Calculated properties

crystal, space group, case, functional, remark, result
gaseous ReOCl⁺, -, "quartet, cation of: chlorooxorhenium", ωB97X-D3(BJ), -, "vibrational wavenumber in the harmonic approximation (mode 1 out of 3, lowest first) 165 cm^-1; vibrational wavenumber in the harmonic approximation (mode 2 out of 3, lowest first) 486 cm^-1; vibrational wavenumber in the harmonic approximation (mode 3 out of 3, lowest first) 1124 cm^-1"
Mo3Al intermetallic, Pm-3n, "H at a vacancy trap on the Al sublattice, H coordinated by 3 Mo, vacancy formation energy included, H referenced to H2 gas and removed Al to elemental Al", r2SCAN meta-GGA, not checked against measurements, energy of solution ΔE_sol (ZPE not included) 3.35 eV; heat of solution with zero-point correction 3.39 eV
reactant complex of the gas-phase oxidative addition Ru(tmm)(CO)2 + CH4 → RuH(CH3)(tmm)(CO)2, -, singlet; tmm: trimethylenemethane, PW6B95-D3(BJ)//ωB97X-D3(BJ), not checked against measurements, "H(298 K) − ΣH(free reactants, 298 K) -29.2 kJ mol⁻¹"
reactant complex of the gas-phase reaction Hf(CH3)2Cp2 + Si(OH)(OSiH3)3 → Hf(OSi(OSiH3)3)(CH3)2Cp + CpH, -, singlet; second reactant: a molecular model of a lone silanol; surface modeled: silica, ωB97X-D3(BJ), -, scissile Hf–C bond distance 2.49 Å; MBO of the Hf–C bond that breaks in the reaction 1.75; scissile H–O bond distance 0.97 Å; MBO of the H–O bond that breaks in the reaction 0.88; distance between the Hf and O atoms that become bonded in the reaction 4.07 Å; Hf–O Mayer BO (bond made in the reaction) 0.00
Y2Ni2Ga intermetallic, Immm, "structure optimized with r2SCAN, axes chosen so that c > b > a", LAK, -, a-axis ρ₀λ figure of merit in the constant-mean-free-path approximation 10.5 ×10⁻¹⁶ Ω m²; ρλ along the b axis at constant λ 29.3 ×10⁻¹⁶ Ω m²; c-axis ρ₀λ figure of merit in the constant-mean-free-path approximation 13.8 ×10⁻¹⁶ Ω m²; constant-mean-free-path ρλ (harmonic mean over the three principal axes) 14.8 ×10⁻¹⁶ Ω m²
[Al(CH3CH(CH2)CH3)2Cl] adsorbed on the Al3Sc(111) slab with both Al and Sc in its terminating layer, -, -, detailed balance with unit sticking on r²SCAN+rVV10//rev-vdW-DF2, the same calculation in rev-vdW-DF2 missed its lab check on binding energies, log10(k_des/s⁻¹) at 200 °C -1.5; log10(k_des/s⁻¹) at 300 °C 2.1; log10(k_des/s⁻¹) at 400 °C 4.5
amorphous Ga-Zn oxide (Ga:Zn = 2:1), -, "Ga atom (bonded to 4 O; 3.81 Å from the defect) at an O vacancy (charge +2; the missing O was bonded to 3 Ga; nearest metals Ga at 2.0 Å, Ga at 2.2 Å, Ga at 2.4 Å, Zn at 3.1 Å and Ga at 3.1 Å)", r2SCAN meta-GGA, such values missed their lab check; a learned potential made the glass, ⁷¹Ga NMR quadrupolar coupling parameter C_Q -10.4 MHz; asymmetry η_Q of the quadrupole coupling tensor 0.71
amorphous SiO2 surface bearing 4.1 OH groups per nm², -, "reaction O-H* + Ru(acac)2(CO)2 → O-Ru(acac)(CO)2* + Hacac (Ru(acac)2(CO)2 = bis(acetylacetonato)dicarbonylruthenium) at a full inhibitor layer of (dimethylamino)trimethylsilane (bound by SiMe3(NMe2) + H* → SiC3H9* + C2H7N; 2.8 per nm²), 10 Pa gas pressure, 1.45 nm² cell", transition-state theory on HSE06-D3(BJ)//r²SCAN+rVV10, "not checked against measurements; from a constrained structure, not a true saddle; one patch of a glass that a learned potential made; the final products' energy is unknown; the slab has a lower form; with estimated vibrations", "log10(r_net / s⁻¹) per site at 150 °C, competing reactions neglected -44.6; log10(r_net / s⁻¹) per site at 250 °C, competing reactions neglected -36.9; log10(r_net / s⁻¹) per site at 350 °C, competing reactions neglected -31.6"
isolated neutral B–Co atom pair, -, "pair potential normalized to the Coulomb repulsion of the bare nuclei, lowest electronic state obtained", scalar-relativistic r²SCAN, not checked against measurements, screening function φ(0.1 Å) 0.496; screening function φ(0.125 Å) 0.433; screening function φ(0.15 Å) 0.379; screening function φ(0.2 Å) 0.290; screening function φ(0.25 Å) 0.222; screening function φ(0.3 Å) 0.174
O3 on GaN(0001) where each top Ga atom carries either OH (three in four) or H2O (one in four), -, "non-dissociative adsorption, θ = 0.95 nm⁻²", rev-vdW-DF2//r²SCAN+rVV10, "not checked against measurements; the slab has an unscreened polarization field; the surface is metastable, as it has a lower form", adsorbate binding energy E_b (more negative = stronger binding) -0.27 eV
pristine NiAl(110), -, "Cl atom (in Cl3MoO; bonded to Mo, and to Al of the surface; Cl-Mo 2.52 Å, Cl-surface Al 2.44 Å) of reacted MoOCl4 (split into Cl3MoO (on Al and Ni) and Cl (on Al and Ni)), at a coverage of 1.08/nm²", RPBE ΔSCF on r²SCAN+rVV10 geometries, not checked against measurements; other products may be lower, Cl 2p3/2 core-electron binding energy shift (ΔCEBE) relative to Cl bound to Mo in an isolated MoOCl4 molecule once the adsorbate-free substrate's work function is added -2.51 eV
fragmentation pathway [GeClI2]⁺ → GeI2 + [Cl]⁺ (gas phase), -, -, ωB97M-V//ωB97X-D3(BJ), not checked against measurements, 0 K dissociation energy 7.31 eV
"antipolar Pbca phase of HfO2 with 12.5% of the cations replaced by Gd, another 6.25% by Ce and 3.12% of the O atoms removed for charge compensation", -, "zero external stress, random alloy modelled by one Hf26Gd4Ce2O62 SQS", r²SCAN+rVV10, -, average effective coordination number of O 3.4; mean bond distance of O to its bonded neighbours 2.155 Å
macedonite (lead titanate), -, Sb incorporated on the Pb sublattice, r²SCAN with HSE06 band edges, a charge may not be stable; this method missed its lab check on levels, zero-phonon line for hole capture in charge state 0 2.89 eV; relaxation energy for hole capture in charge state 0 0.68 eV; mean phonon energy ħω for hole capture at q = 0 77 meV; lower-bound Huang-Rhys factor for capture of a hole by the defect with charge 0 8.8; classical energy barrier for hole capture by multiphonon emission at charge 0 1.78 eV; PL band width W(300 K) for hole capture by the 0 state 0.57 eV
gas-phase DEA reaction TaH4 + e⁻ → TaH3 + H⁻, -, -, CCSD(T)//ωB97X-D3(BJ), not checked against measurements, "E_th (thermochemical, 0 K) 2.28 eV"
adlayer of atomic Cu on Cu(111), -, lateral cell area: 0.9 nm², optB88-vdW//rev-vdW-DF2, not checked against measurements; lies above a mixture of thinner and denser layers in rev-vdW-DF2, "ΔE_f per adsorbate at 4.4 nm^-2 vs. Cu(s), mean 0.49 eV; ΔE_f per adsorbate at 6.7 nm^-2 vs. Cu(s), mean 0.40 eV; ΔE_f per adsorbate at 8.9 nm^-2 vs. Cu(s), mean 0.29 eV; ΔE_f per adsorbate at 11.1 nm^-2 vs. Cu(s), mean 0.23 eV; ΔE_f per adsorbate at 13.3 nm^-2 vs. Cu(s), mean 0.15 eV; ΔE_f per adsorbate at 15.5 nm^-2 vs. Cu(s), mean 0.08 eV"